{"formula": "LaGa2", "sg": "P6/mmm", "xc": "RPBE", "average DOS within approximately ±0.2 eV of the Fermi level [states/eV per atom]": 0.528, "average vF [10⁵ m/s]": 4.863}
{"formula": "LaTiO2S", "sg": "P4/mmm", "xc": "rSCAN", "average DOS within approximately ±0.2 eV of the Fermi level [states/eV per atom]": 0.377}
{"formula": "HfWTi2Si4", "sg": "Pm", "case": "+0.8% uniaxial strain along [100]", "xc": "GGA-PBEsol", "average DOS within approximately ±0.2 eV of the Fermi level [states/eV per atom]": 0.550, "E_strained − E_unstrained [meV/atom]": 0.655, "axial stress under uniaxial loading (tensile positive) [GPa]": 2.099}
{"formula": "HfNbCSi", "sg": "R3m", "xc": "r²SCAN", "average DOS within approximately ±0.2 eV of the Fermi level [states/eV per atom]": 0.672, "average vF [10⁵ m/s]": 3.592}